Simulation summary

Formula & Symmetry & System & Theory & Remark & Result \\
\hline
MgZnO$_2$ & P$\bar{3}$m1, trigonal & +2.4% uniaxial strain along [11-20] & rigid-ion Morse (force field) & - & elastic strain energy 4.266 meV/atom; stress along the uniaxial loading direction (positive for tension) 6.021 GPa \\
Au$_4$InAg & R3, rhombohedral & +2% biaxial strain in the (0001) plane & PBEsol & doubtful & elastic strain energy 7.525 meV/atom \\
tetragonal Sr$_2$MgWO$_6$ & - & -3% biaxial strain in the (001) plane, other dimensions held & r2SCAN & - & elastic strain energy 24.86 meV/atom; direction-averaged in-plane stress σ$_{ip}$ (positive for tension) -11.59 GPa \\
Pb$_3$Ti$_2$SnO$_9$ & P4mm, tetragonal & -2% biaxial strain in the (100) plane & PBEsol & - & elastic strain energy 7.199 meV/atom; direction-averaged in-plane stress σ$_{ip}$ (positive for tension) -4.468 GPa \\
Ta$_2$O$_5$ & Cmmm, orthorhombic & -3% uniaxial strain along [100] & PBE & - & elastic strain energy 10.19 meV/atom; stress along the uniaxial loading direction (positive for tension) -7.416 GPa \\
Ba$_2$TiSnO$_6$ & P4/mmm, tetragonal & +2.4% uniaxial strain along [001] & PBE & - & elastic strain energy 4.916 meV/atom; stress along the uniaxial loading direction (positive for tension) 4.743 GPa \\
InGa3Se3S & P3m1 & +3% shear strain between [11-20] and [0001] & PET-OMat-S+D3(BJ) (machine-learned potential) & - & elastic strain energy 0.647 meV/atom; shearing stress (τ) 0.270 GPa \\
Mg$_2$Sn$_2$STe$_3$ & Pmmm, orthorhombic & +4.5% biaxial strain in the (001) plane, other dimensions held & SevenNet-l3i5 (machine-learned potential) & - & elastic strain energy 34.59 meV/atom; direction-averaged in-plane stress σ$_{ip}$ (positive for tension) 4.005 GPa \\
1T-HfSe2 & P-3m1 & -1.5% uniaxial strain along [11-20], other dimensions held & LDA & - & elastic strain energy 2.073 meV/atom; stress along the uniaxial loading direction (positive for tension) -1.783 GPa \\
NaLiS2 & P3m1 & -1.5% biaxial strain in the (0001) plane & PET-OMat-S (machine-learned potential) & - & elastic strain energy 2.468 meV/atom; direction-averaged in-plane stress σ$_{ip}$ (positive for tension) -1.380 GPa \\
HfGe$_2$SiO$_8$ & Cmmm, orthorhombic & +3.6% uniaxial strain along [010], other dimensions held & MACE-MPA-0+D3(BJ) (machine-learned potential) & - & elastic strain energy 17.96 meV/atom; stress along the uniaxial loading direction (positive for tension) 15.27 GPa \\
β-CuCl & - & -0.5% biaxial strain in the (0001) plane & SevenNet-l3i5 (machine-learned potential) & - & elastic strain energy 0.194 meV/atom; direction-averaged in-plane stress σ$_{ip}$ (positive for tension) -0.312 GPa \\
CoCu & P$\bar{6}$m2, hexagonal & +0.8% uniaxial strain along [11-20] & MEAM (force field) & - & elastic strain energy 0.428 meV/atom; stress along the uniaxial loading direction (positive for tension) 1.467 GPa \\
K$_2$ZrWO$_6$ & P4/mmm, tetragonal & +3% shear strain between [110] and [001] & PET-OMat-S (machine-learned potential) & - & elastic strain energy 2.862 meV/atom; shearing stress (τ) 2.231 GPa \\
GeSi7 & Pm & -2.4% uniaxial strain along [001] & PET-MAD-S 1.6 (machine-learned potential) & - & elastic strain energy 5.322 meV/atom; stress along the uniaxial loading direction (positive for tension) -3.496 GPa \\
LiGaS$_2$ & P$\bar{3}$m1, trigonal & +3% biaxial strain in the (0001) plane, other dimensions held & PBEsol & - & elastic strain energy 16.17 meV/atom; direction-averaged in-plane stress σ$_{ip}$ (positive for tension) 5.137 GPa \\